DFT results

formula & space group & case & theory & remark & result \\
\hline
Mn2FeZnC & P4/mmm & +1.6% uniaxial strain parallel to [001] & MACE-MPA-0 (machine-learned potential) & - & volume 12 Å³/atom \\
TiSn2S3Se3 & P3m1 & - & PBE+D3(BJ) & doubtful: the gap is so narrow that the bands may be inverted & hole mass (harmonic mean over directions) 0.180 m_e \\